Simulation summary

a-In–Ga–Zn–O with cation ratio In:Ga:Zn = 1:4:1, Ga atom (bonded to 4 O; to 5 O without the defect; 2.48 Å from the defect) at interstitial H (charge -1; as a hydroxyl; nearest metals Ga at 2.5 Å, Zn at 2.5 Å, Ga at 2.5 Å, Ga at 2.5 Å and Ga at 2.7 Å); r2SCAN meta-GGA (remark: such values missed their lab check; a learned potential made the glass; metals trap two of the electrons, and in HSE06 such forms are almost never as stable as charge +1; includes a lasting rearrangement of the glass); ⁷¹Ga NMR quadrupolar coupling parameter C_Q -29.2 MHz; quadrupolar asymmetry parameter ηQ 0.56
amorphous Ga-Zn oxide (Ga:Zn = 1:1), Ga atom (bonded to 5 O; 3.60 Å from the defect) at an O vacancy holding one H (charge -1; as H on metal; the missing O was bonded to 2 Ga and 2 Zn; nearest metals Ga at 1.7 Å, Zn at 2.1 Å, Ga at 2.3 Å, Zn at 2.4 Å and Zn at 2.8 Å); r2SCAN meta-GGA (remark: such values missed their lab check; a learned potential made the glass; it may ionize in a larger cell; metals trap two of the electrons); ⁷¹Ga NMR quadrupolar coupling parameter C_Q -15.7 MHz; quadrupolar asymmetry parameter ηQ 0.58
amorphous In-Ga oxide (In:Ga = 1:5), Ga atom (neighbours O at 1.85, 1.86, 1.89, 1.91 and 2.05 Å; nearest metal Ga at 2.79 Å; 2.59 Å from the defect) at interstitial H (charge +1; as a hydroxyl; nearest metals Ga at 2.3 Å, Ga at 2.6 Å, Ga at 2.8 Å, Ga at 2.8 Å and Ga at 2.8 Å); r2SCAN meta-GGA (remark: such values missed their lab check; a learned potential made the glass); ⁷¹Ga NMR quadrupolar coupling parameter C_Q -5.1 MHz; quadrupolar asymmetry parameter ηQ 0.44
amorphous In-Ga-O with In:Ga = 1:2, Ga atom (bonded to 4 O; to 5 O without the defect; 3.98 Å from the defect) at an O vacancy (charge 0; the missing O was bonded to 1 In and 2 Ga; nearest metals Ga at 1.7 Å, In at 1.8 Å, Ga at 2.4 Å, Ga at 3.4 Å and Ga at 3.4 Å); LAK on r2SCAN geometries (remark: such values missed their lab check; a learned potential made the glass; it may ionize in a larger cell); ⁷¹Ga NMR quadrupolar coupling parameter C_Q -26.0 MHz
amorphous Ga2O3, Ga atom (bonded to 5 O; to 6 O without the defect; 3.90 Å from the defect) at an O vacancy (charge +2; the missing O was bonded to 3 Ga; nearest metals Ga at 1.9 Å, Ga at 2.1 Å, Ga at 2.4 Å, Ga at 3.5 Å and Ga at 3.5 Å); LAK on r2SCAN geometries (remark: such values missed their lab check; a learned potential made the glass); ⁷¹Ga NMR quadrupolar coupling parameter C_Q 14.5 MHz
amorphous Ga-Zn-O with Ga:Zn = 2:1, Ga atom (bonded to 4 O at 1.85 to 1.87 Å), quenched structure 6, no defects; r2SCAN with semicore states (remark: such values missed their lab check; a learned potential made the glass); ⁷¹Ga NMR quadrupolar coupling parameter C_Q 7.2 MHz
amorphous In-Ga-O with In:Ga = 2:1, Ga atom (bonded to 4 O; 2.69 Å from the defect) at interstitial H (charge +1; as a hydroxyl; nearest metals Ga at 2.4 Å, In at 2.6 Å, Ga at 2.7 Å, In at 2.7 Å and Ga at 2.8 Å); HSE06 on r2SCAN geometries (remark: such values missed their lab check; a learned potential made the glass); ⁷¹Ga NMR quadrupolar coupling parameter C_Q -14.8 MHz
amorphous Ga-Zn-O with Ga:Zn = 5:1, Ga atom (bonded to 4 O; 3.25 Å from the defect) at an O vacancy holding one H (charge -1; as H on metal; the missing O was bonded to 3 Ga; nearest metals Ga at 1.6 Å, Ga at 1.7 Å, Ga at 2.2 Å, Ga at 3.2 Å and Ga at 3.3 Å); r2SCAN meta-GGA (remark: such values missed their lab check; a learned potential made the glass; metals trap two of the electrons; the sign means little, as η is near 1); ⁷¹Ga NMR quadrupolar coupling parameter C_Q -18.9 MHz; quadrupolar asymmetry parameter ηQ 0.97